First-principles data

| compound | symmetry | method | remark | avg. distance from Cu to its 12 NNs [Å] |
|---|---|---|---|---|
| Ti6CdCu2 | Fmmm | r2SCAN | - | 2.831 |
| V2Cu5Pd | #21 | r2SCAN | not the ground state | 2.622 |
| Ir2Cu2Pd | #12 | r2SCAN | - | 2.664 |